Computed values

- amorphous In-Ga-Zn oxide (In:Ga:Zn = 2:2:1), O atom (bonded to 2 In and 1 Ga; 2.76 Å from the defect) at interstitial H (charge -1; as H on metal; nearest metals In at 1.9 Å, In at 2.0 Å, In at 2.8 Å, In at 3.1 Å and In at 3.4 Å): LAK on r2SCAN geometries (remark: such values missed their lab check; a learned potential made the glass; usually not the lowest form at this charge) ¹⁷O C_Q 4.88 MHz
- aqueous-phase H3PO4-mediated hydrolysis of the Si–N linkage in hydrogen-rich nitride or polysilazane modeled as the SiH(NH2)2-NHSiH3 cluster, 3 further explicit waters, etchant at 1 mol/L, associative path: r2SCAN-D4/SMD//B3LYP-D4 (remark: this method missed its lab check) ΔG(separated reactants → reactant complex) at 25 °C -8.0 kJ/mol, G_rel of the 1st TS (forming Si–O bond, 25 °C, zero at separated reactants) 1.2 kJ/mol, ΔG for forming the first intermediate, an adduct, from the separate reactants at 25 °C -32.4 kJ/mol, ΔG(TS2, 2 H transfers) vs. separated reactants at 25 °C -19.9 kJ/mol, Gibbs free energy of the second intermediate (adduct) relative to the separated reactants at 25 °C -71.8 kJ/mol, relative Gibbs energy of the third transition state (Si-O bond formation, 25 °C, separated reactants = 0) -31.6 kJ/mol
- *BH3 → *BH2 + *H on Mo(110) predosed with chlorine to 5.3 atoms nm⁻², 1.12 nm² cell: r2SCAN+rVV10//rev-vdW-DF2 (remark: the same calculation in rev-vdW-DF2 missed its lab check on clean surfaces' barriers; any barrier to entering the layer is left out) transition-state energy relative to the gas-phase reactant -2.27 eV
- adsorbate-free Rh(111), reaction GaMe3 → GaMe2* + Me* (dissociative adsorption), 0.99 nm² cell: rev-vdW-DF2//r2SCAN+rVV10 (remark: not checked against measurements; its electronic state is in doubt; other bonds change too; r2SCAN+rVV10's magnetism here may be an artefact) reaction energy relative to the separated reactants -2.40 eV
- bond scission of adsorbed CH3NHCH that gives CH3NHC* and H* on nickel (111): rev-vdW-DF2 dTS(C-H), breaking bond 1.52 Å, ν‡ (magnitude of the imaginary frequency, fixed slab) 664 cm^-1, net Bader charge of the adsorbate at the transition state -0.16 e, ZPE correction to Ea,fwd -0.14 eV
- cubic ZrN (#225), tantalum substituting for zirconium (Ta_Zr): r²SCAN Bader charge on Ta 1.96 e, local magnetic moment on Ta 0.0 μ_B, trace of the relaxation volume tensor -3.4 Å3, minimum Ta-N distance 2.25 Å
- one S atom on free-standing graphene with a divacancy: RPBE-D3(0) on r2SCAN+rVV10 geometries (remark: barely checked against measurements) binding energy at the most stable site (relative to the free atom, positive if bound) 5.06 eV
- the reaction CH3C(CH2)(CH3)N* → CH3C(CH3)N* + CH2* on Al-terminated Al3Ta(110): RPBE//rev-vdW-DF2 (remark: not checked against measurements) ΔrE for separately adsorbed species -0.40 eV
- rutile TiO2 with 1 Y for Ti and 1 Sb for Ti in 8 formula units, lowest arrangement found, stress-free, space group C2/m, the ideal rutile cell's axes a ≤ b: PBEsol (remark: the same calculation in r2SCAN+rVV10 missed its lab check; functionals disagree on whether it's polar; undoped rutile TiO2 comes out much too soft) soft phonon frequency for polarization along a 21 cm^-1, b-axis soft-mode frequency 21 cm^-1, soft TO mode frequency for E ∥ c 58 cm^-1, a-axis soft-mode contribution normalized to the a-axis ionic dielectric constant 0.38, soft-mode fraction of the ionic dielectric constant along b 0.38, fraction of the c-axis ionic permittivity due to the soft mode 0.85
- α-quartz SiO2(0001) with 9.7 geminal silanols per nm², after adsorbing 0.7 HF per nm², 1.44 nm² cell: RPBE//r2SCAN+rVV10 vacuum level offset between the modified and unmodified surfaces (modified minus unmodified), referenced to the bulk-like region of the slab -0.25 eV
- anatase TiO2 co-doped with 2 Ga substituting for Ti and 2 interstitial H per 8 formula units, lowest arrangement found, stress-free, space group P21, the ideal anatase cell's axes a ≤ b, single domain at 0 K and fixed strain: r2SCAN+rVV10 with PBEsol's Born charges and ε∞ (remark: this method missed its lab check) Tr(ε_static)/3 35.9, εa(0) 44.7, static dielectric tensor component εbb 44.7, static dielectric tensor component εcc 18.2
- single N dopant replacing a host atom 3.6 Å under the Cu(100) surface, N relaxes off the site: BEEF-vdW on rescaled rev-vdW-DF2 geometries (remark: the same calculation in rev-vdW-DF2 missed its lab check on pure metals) ΔE_sub (N from NH3(g) − 3/2 H2(g), Cu to Cu(s)) 3.58 eV, E_seg (vs. equivalent site 5.4 Å deep, negative when this site is preferred) 0.00 eV
- orthorhombic TiSi2 (#63), disorder due to antisite defects, long-range order parameter 0.91, where 1 is ordered and 0 random, atoms at rest, averaged over directions: PBEsol + Kubo-Greenwood (remark: not checked against measurements) residual resistivity ρ0 137 μΩ·cm
- adsorbate-free W(110), surface W atom (bonded to H and 10 W; level with the adsorbate-free surface's top heavy atom) beside reacted SiH3(NiPr2) (split into C6H16NSi (on W) and H (on W)), coverage 0.88 per nm²: r2SCAN ΔSCF on r2SCAN+rVV10 geometries (remark: its lab check passed, but had no case like this; other products may be lower) EB(W 4f7/2) (EF = 0, calibrated to one experimental line) 31.17 eV, XPS chemical shift of W 4f7/2 from the substrate component -0.23 eV, W 4f7/2 initial-state shift vs. the substrate line -0.07 eV, W 4f7/2 core-level shift from the substrate line (final-state part only) -0.16 eV
- zincblende BP, aluminum substituting for boron (Al_B): r2SCAN with HSE06 band edges only stable charge state q 0.00 e
- clean Si(001)-2×1, band of the Si-H stretch of SiH3 bonded to C (the higher in wavenumber of 2 such; one mode per cell) at the reacting site after the step SiH4(g) → SiH3* + H* (at the two atoms of one dimer (bare Si and bare C)), 2.4 nm² cell: PBEsol (remark: the product may have lower forms) ⟨d⟩ of the stretching bonds 1.499 Å
- H3O⁺-promoted acid hydrolysis of the Si-F bond of the halogen-etched Si model cluster Si(SiH3)3-F in water, 1 further explicit water, etchant at 1 mol/L, direct path with no adduct: LC-ωPBE-D3(BJ)/SMD//B3LYP-D4 (remark: this method missed its lab check; with so few waters the separated reactants lie too high, so the etchant seems too reactive) ΔG(separated reactants → reactant complex) at 25 °C 34.0 kJ/mol, G_rel of the product complex (25 °C, reference: infinitely separated reactants) 74.5 kJ/mol
- rhombohedral ZnInGaO4 (#160), iridium substituting for indium (Ir_In): HSE06 ZPL (h⁺ capture at q = 0) 1.92 eV, structural relaxation energy after a defect of charge 0 captures a hole 0.73 eV, average phonon energy for hole capture in charge state 0 61 meV, lower bound on the electron–phonon coupling strength (Huang–Rhys S) for hole capture at defect charge 0 12.0, classical activation barrier to radiationless hole capture at a centre of charge 0 0.49 eV, peak emission energy Eem for hole capture at charge 0 (if radiative) 1.20 eV
- amorphous In-Ga-Zn oxide (In:Ga:Zn = 2:3:1), O atom (bonded to 2 In, 1 Ga and 1 Zn; 3.47 Å from the defect) at interstitial H (charge +1; as a hydroxyl; nearest metals Ga at 2.6 Å, In at 2.6 Å, Ga at 2.7 Å, In at 2.8 Å and In at 3.0 Å): LAK on r2SCAN geometries (remark: such values missed their lab check; a learned potential made the glass) ¹⁷O C_Q -2.65 MHz
- gaseous CH2OH, name: hydroxymethyl radical: binary-encounter-Bethe (BEB) theory on Hartree-Fock orbitals with an ωB97M-V threshold (remark: not checked against measurements) electron-impact ionization rate constant (Maxwellian EEDF, Te = 2 eV) 1.9e-16 m³/s, electron-impact ionization rate constant (Maxwellian EEDF, Te = 3 eV) 1.1e-15 m³/s, electron-impact ionization rate constant (Maxwellian EEDF, Te = 5 eV) 5.7e-15 m³/s, electron-impact ionization rate constant (Maxwellian EEDF, Te = 10 eV) 2.8e-14 m³/s
- amorphous WO3 with an OH density of 4.1 nm⁻², as a model of native W oxide, reaction O-H* + HfCl4 → O-HfCl3* + HCl at a full inhibitor layer of (dimethylamino)trimethylsilane (bound by SiMe3(NMe2) + H* → SiC3H9* + C2H7N; 2.7 per nm²), 1.46 nm² cell: rev-vdW-DF2//r2SCAN+rVV10 (remark: not checked against measurements; from a constrained structure, not a true saddle; one patch of a glass that a learned potential made; the true top may be higher) transition-state level, with the zero of energy at the separated reactants 1.58 eV, activation barrier from the adsorbed state 1.92 eV, ΔETS, inhibited minus uninhibited surface, each at its best site 2.19 eV
- ZrO2 (polar orthorhombic Pca2₁) doped with Sr on 3.12% of the cation sublattice and charge-balanced by vacancies on 1.56% of O sites, (111) film at +3% biaxial strain, one quasi-random Zr31SrO63 cell, single domain, axis 1 the long one and 3 along the polarization as counted from fluorite: PBEsol (remark: not checked against measurements) elastic stiffness constant C11 218 GPa, elastic stiffness constant C22 330 GPa, elastic stiffness constant C33 340 GPa, elastic stiffness constant C23 102 GPa, elastic stiffness constant C13 62 GPa, elastic stiffness constant C12 86 GPa
- hexagonal TaSi2 (#180), tungsten substituting for silicon (W_Si): PBEsol (remark: not checked against measurements) formation energy above that of the most favorable W site, at the Ta-rich extreme where the formation energy of a native defect falls to zero 0.00 eV, formation energy above that of the most favorable W site, at the Si-rich extreme where the formation energy of a native defect falls to zero 6.10 eV, formation energy relative to the most stable W site, at the midpoint of the chemical potential range 2.99 eV
- isolated neutral Ti–Y atom pair, lowest electronic state found, relative to the separate atoms: scalar-relativistic ωB97M-V (remark: not checked against measurements) interaction energy at a separation of 2 Å 0.585 eV, interaction energy at a separation of 2.2 Å 0.174 eV
- NbCl5 on hydroxylated α-Al2O3(0001) with 15.3 bridging OH per nm², coverage 0.73 per nm², intact: HSE06-D3//r2SCAN+rVV10 (remark: not checked against measurements; a bond of the surface opens) adsorption energy E_ads (negative = exothermic) -1.48 eV
- the gas-phase reaction Ru(PhEt)(cod) → Ru(PhEt) + cod, PhEt: ethylbenzene, cod: 1,5-cyclooctadiene: a collision-limit estimate on ωB97M(2)//PBE0-D3(BJ) (remark: not checked against measurements; far from the other functionals) log10 of the upper limit to the high-pressure-limit rate constant (s⁻¹) at 200 °C -23.9, log10 of the upper limit to the high-pressure-limit rate constant (s⁻¹) at 300 °C -16.0, log10 of the upper limit to the high-pressure-limit rate constant (s⁻¹) at 400 °C -10.4
- Mo(N(CH3)2)(NH2) adsorbed on Mo/N-terminated β-Mo2N(001): rev-vdW-DF2 (remark: this method missed its lab check) E_f (vs. Mo(s), CH4(g), NH3(g), H2(g)) 0.34 eV
- [Co(C2O4)(H2O)4] in water, octahedral, quartet, ligand bound by 2 carboxyl O; ligand, in any protonation state: oxalate: B3LYP-D4/C-PCM with no outer waters highest vibrational wavenumber in the harmonic approximation 3828 cm^-1
- amorphous phase of In-Ga-Zn-O with 5:1:6 cation stoichiometry, In atom (bonded to 6 O; 3.93 Å from the defect) at an O vacancy holding two H (charge 0; as two H on metals; the missing O was bonded to 2 In and 1 Ga; nearest metals Ga at 1.8 Å, In at 2.1 Å, Zn at 3.0 Å, In at 3.2 Å and Zn at 3.4 Å): r²SCAN (remark: such values missed their lab check, which had only other elements; a learned potential made the glass; includes a lasting rearrangement of the glass) ¹¹⁵In NMR quadrupolar coupling parameter C_Q -173 MHz, EFG asymmetry parameter η 0.68
- monoclinic Ga2O3, bromine substituting for oxygen (Br_O), on the 4i site with 3 Ga neighbours at a mean 1.91 Å: HSE06 (remark: a further charge may be stable; this method missed its lab check) lowest thermodynamically stable charge state 0.00 e
- a regular C-C bond near the interface of SiO2 on the polar faces of 4H-SiC (model 4), 1.1 Å into the 4H-SiC from interface 1, the Si face, (0001), of 4H-SiC against SiO2, at a site bonded to 1 C + 3 Si, Fermi level at the VBM of 4H-SiC: HISS (remark: one site in one model; not checked against measurements) E_f(q = 0) relative to the neutral as-built site 0.00 eV, E_f(q = -1) relative to the neutral as-built site 4.68 eV, E_f(q = -2) relative to the neutral as-built site 8.87 eV
- ZnO, interstitial nitrogen atom (N_i), net spin 2 μB at charge +1 and 1 μB at charge 0: HSE06 + one-dimensional multiphonon theory (remark: other routes probably dominate; such values missed their lab check badly, and real capture can be far faster) direct multiphonon-emission cross section for conduction-band electron capture at 300 K, q = +1 2.4e-18 cm², direct multiphonon-emission cross section for conduction-band electron capture at 150 K, q = +1 1.2e-18 cm², direct multiphonon-emission cross section for conduction-band electron capture at 450 K, q = +1 3.4e-18 cm², Cn (300 K, direct multiphonon capture, defect charge q = +1 before capture) 5.7e-11 cm³/s, Ea of the electron capture cross section around 300 K, defect initially in charge state +1 0.03 eV